Compound, Space group, Functional, Remark, Highest zone-center phonon [cm⁻¹]
D022 TaPd3, I4/mmm, HSE06, without LO-TO splitting, 220
LaNi2As2, I4/mmm, HSEsol, without LO-TO splitting, 247